Y2AuAl (space group Amm2) by r2SCAN meta-GGA => yttrium 4d occupation number per atom 2.0, centroid of the occupied Y 4d PDOS (E_F = 0) -1.88 eV, gold 5d occupation number per atom 9.5, centroid of the occupied Au 5d PDOS (E_F = 0) -5.11 eV, aluminum 3p occupation number per atom 2.6, centroid of the occupied Al 3p PDOS (E_F = 0) -1.84 eV
NbWSi (space group No. 62) by r2SCAN meta-GGA => niobium 4d occupation number per atom 4.3, centroid of the occupied Nb 4d PDOS (E_F = 0) -2.92 eV, tungsten 5d occupation number per atom 5.1, centroid of the occupied W 5d PDOS (E_F = 0) -3.27 eV, silicon 3p occupation number per atom 2.8, centroid of the occupied Si 3p PDOS (E_F = 0) -4.36 eV